formula & case & functional & remark & result \\
\hline
gas-phase electron-impact dissociative ionization e + Te(NH2)2 → Te(NH2)⁺ + NH2 + 2e & - & PBE0-D3(BJ)//ωB97X-D3(BJ) & not checked against measurements; a ground state's spin is unsure & thermodynamic threshold (T = 0 K) 10.36 eV \\
clean NiO(100) & reaction Ni(acac)* + Hacac(g) → Ni(acac)2* + H* (on O) at a top Ni atom (originally bonded to 5 O), surface area of 1.38 nm² per cell & ωB97M-V//r2SCAN+rVV10 & not checked against measurements; crowded by its periodic images & reaction energy ΔE for taking up the ligand -1.36 eV \\
slab model of the orthorhombic Pca21 ZrO2 (001) surface (free-standing, 6 cation layers) & polar c axis, bare surfaces, positive and negative faces defined by the polarization before relaxation & r2SCAN+rVV10 & not checked against measurements; the film left that phase as it relaxed, and what it became depends on the search & distance between cation planes 1 and 2, counting from the positively polarised side 2.738 Å; distance between cation planes 2 and 3, counting from the positively polarised side 2.619 Å; distance between cation planes 3 and 4, counting from the positively polarised side 2.647 Å; distance between cation planes 4 and 5, counting from the positively polarised side 2.597 Å; distance between cation planes 5 and 6, counting from the positively polarised side 2.740 Å \\
fcc Rh(111) with 4.0 × 10¹⁴ Cl atoms/cm², randomly deposited and annealed & sample-averaged (N = 2), 100 Å² surface area per cell & r²SCAN & not checked against measurements & fraction of reflected electrons with conserved in-plane wavevector 0.42; proportion of electrons scattered into another band on reflection 0.49 \\